Simulation summary

amorphous indium gallium zinc oxide with an atomic ratio of In:Ga:Zn = 2:1:1, Zn atom (bonded to 4 O; 3.52 Å from the defect) at an O vacancy (charge 0; the missing O was bonded to 2 In, 1 Ga and 1 Zn; nearest metals Zn at 1.4 Å, In at 2.3 Å, In at 2.4 Å, Ga at 2.4 Å and Zn at 3.5 Å)
functional: HSE06 on r²SCAN geometries
remark: such values missed their lab check; a learned potential made the glass; it may ionize in a larger cell
⁶⁷Zn C_Q: -22.2 MHz

amorphous SiO2 with 4.1 OH per nm², reaction O-H* + Ru(EtCp)2 → O-Ru(EtCp)* + EtCpH (Ru(EtCp)2 = bis(ethylcyclopentadienyl)ruthenium) at a full inhibitor layer of trimethoxy(phenyl)silane (bound by SiPh(OMe)3 + H* → SiC8H11O2* + CH4O; 2.1 per nm²), 1.45 nm² cell, gas at 10 Pa
functional: transition-state theory on ωB97M-V//r²SCAN+rVV10
remark: not checked against measurements; one patch of a glass that a learned potential made; the slab has a lower form; with estimated vibrations
common logarithm of the net per-site reaction rate in s⁻¹ at 150 °C, competition from other reactions ignored: -29.9
common logarithm of the net per-site reaction rate in s⁻¹ at 250 °C, competition from other reactions ignored: -24.8
common logarithm of the net per-site reaction rate in s⁻¹ at 350 °C, competition from other reactions ignored: -21.4

reaction Al(CH3CH(CH2)CH3)2(CH2CHCH2)* → Al(CH3CH(CH2)CH3)(CH2CHCH2)* + CH3CH(CH2)CH3* on Al/Co-terminated CoAl(110)
functional: RPBE//rev-vdW-DF2
remark: a bond is so stretched that an adsorbate may be little more than its pieces; the program warned about an electronic state
E_TS − E_IS, with the adsorbed reactant as initial state: 0.47 eV

amorphous InGaZnO4 of low density (4.75 g/cm³), In atom (bonded to 5 O; 3.41 Å from the defect) at interstitial H (charge -1; as H on metal; nearest metals Ga at 1.6 Å, In at 2.6 Å, Zn at 2.7 Å, In at 3.4 Å and Ga at 3.6 Å)
functional: LAK on r²SCAN geometries
remark: such values missed their lab check, which had only other elements; a learned potential made the glass; usually not the lowest form at this charge
¹¹⁵In quadrupolar coupling constant C_Q: 276 MHz

adsorbed Ta(NH2)Cl on ε-TaN(10-11) (N termination)
functional: r²SCAN+rVV10//rev-vdW-DF2
remark: the same calculation in rev-vdW-DF2 missed its lab check
formation energy w.r.t. Ta(s) + HCl(g) + NH3(g) + H2(g): -3.50 eV

CHC on Ru(0001) with 3.9 preadsorbed O atoms per nm², 1.02 nm² cell
functional: rev-vdW-DF2
d(C_ads–Ru_surf), shortest: 1.96 Å
carbon–carbon bond length in the adsorbate: 1.38 Å
intra-adsorbate C–H bond length: 1.09 Å

amorphous In-Ga-Zn oxide (In:Ga:Zn = 1:3:2), O atom (bonded to 2 In, 1 Ga and 1 Zn at 2.02 to 2.31 Å), defect-free, quenched sample 1
functional: HSE06 on r²SCAN geometries
remark: such values missed their lab check; a learned potential made the glass
¹⁷O QCC (C_Q): 3.33 MHz

amorphous form of In2O3, In atom (with a share of the trapped electrons; neighbours O at 2.10, 2.17, 2.25, 2.28 and 2.37 Å; nearest metal In at 2.94 Å; 5.31 Å from the defect) at interstitial H (charge -1; as a hydroxyl; nearest metals In at 2.5 Å, In at 2.5 Å, In at 2.6 Å, In at 2.8 Å and In at 2.8 Å)
functional: LAK ΔSCF on r²SCAN geometries
remark: not checked against measurements; a learned potential made the glass; it may ionize in a larger cell; metals trap two of the electrons, and in HSE06 such forms are almost never as stable as charge +1; includes a lasting rearrangement of the glass; without the cell's charged background, about 0.2 eV higher per unit of positive charge
In 3d binding energy relative to the average for indium in the defect-free film: -0.64 eV

4H-silicon carbide (P63mc), Va_Si–As_Si, 4H polytype, charge -1, spin 1, on the quasi-cubic site of Si and the quasi-cubic site of Si, about C1 symmetry, nucleus: C with 3 Si at 1.83 to 1.84 Å, with the most spin
functional: HSE06
¹³C hyperfine A-tensor eigenvalue closest to zero: 31.2 MHz
¹³C hyperfine principal value A_2 (intermediate in magnitude): 32.1 MHz
principal ¹³C hyperfine coupling constant of largest magnitude: 119 MHz
core contribution to A_iso(¹³C): -33.5 MHz

amorphous Si2N2O with 1.7 NH2, 3.4 OH and 3.4 NH per nm², reaction N-H* + MoCl5 → N-MoCl4* + HCl, 1.18 nm² cell
functional: rev-vdW-DF2//r²SCAN+rVV10
remark: not checked against measurements; its edge-sharing tetrahedra may be unusually reactive; one patch of a glass that a learned potential made; the adsorbed by-product has given its proton to another atom; the slab has a lower form
reaction energy to the adsorbed products, relative to the separated reactants: -1.14 eV
product desorption energy: 0.86 eV

β-Si3N4 (P63/m), O on N's site next to P on Si's site, charge -1, spin 1/2, on the N site with 3 Si at a mean 1.73 Å, about C1 symmetry, nucleus: O with 2 Si at 1.63 Å, part of the defect, 3.57 Å from the atom with the most spin
functional: HSE06
remark: this charge is never the stable one
isotropic ¹⁷O hyperfine constant A_iso: -0.73 MHz
¹⁷O axial hyperfine parameter b with A∥ = a + 2b: -0.20 MHz
nuclear quadrupole coupling constant of ¹⁷O: -5.71 MHz
EFG asymmetry parameter η: 0.12
N↑ − N↓ in the atom's Voronoi cell: 0.001 electrons

zinc-blende GaAs (F-43m), Li on Ga's site, in its lowest form at each charge
functional: HSE06
ΔE_f (q = -2, E_F = E_VBM) at a hydrostatic volume change ΔV/V_0 = -1.5%: -4 meV
ΔE_f (q = -2, E_F = E_VBM) at a hydrostatic volume change ΔV/V_0 = +1.5%: -3 meV
ΔE_form (-2% biaxial strain, (001) plane, q = -2, E_F at VBM): -187 meV
ΔE_form (+2% biaxial strain, (001) plane, q = -2, E_F at VBM): -297 meV
strain-induced shift in formation energy for charge state q = -2 with E_F at the valence band maximum, uniaxial stress along [110], ε = -1%: -122 meV
strain-induced shift in formation energy for charge state q = -2 with E_F at the valence band maximum, uniaxial stress along [110], ε = +1%: -71 meV